a free-standing (111) film of 5 cation layers cut from polar orthorhombic (Pca21) HfO2, polar axis c, with 2 × (OH⁻ added on the positive face and H⁺ added on the negative face) per 45 Å² cell by PBEsol on r2SCAN+rVV10 geometries (remark: not checked against measurements) → energy of the parent bulk crystal relative to the bulk monoclinic (P21/c) phase 60.0 meV per cation